DFT results

Formula	Space group	Functional	Enthalpy of formation [eV atom⁻¹]
LiSc5Cd6	Immm	r²SCAN	-0.3
strontium germanate (SrGeO3)	#148	r²SCAN	-2.4
Rb2Au3In	Pmma	r²SCAN	-0.4
Sc4GeTe4	C2/m	r²SCAN+D4	-1.3
SbTe2	#164	optB86b-vdW	0.0
K4Nb3O10	#139	r²SCAN	-2.6
LaGeH	Pnma	r²SCAN	-0.9
YCu4Si2	#65	r²SCAN	-0.4